Simulation summary

Task: estimate the r²SCAN+rVV10 result for P21/c Hf0.5Zr0.5O2 with 6.25% of the cations replaced by Ba and 12.5% by Nb (fully relaxed, single Hf13Zr13Nb4Ba2O64 SQS) (remark: the monoclinic phase is strongly distorted).
Answer: effective coordination number of Nb 5.8, mean bond length of Nb 2.006 Å, effective coordination number of Hf 6.3, mean bond length of Hf 2.114 Å, effective coordination number of Zr 6.3 and mean bond length of Zr 2.131 Å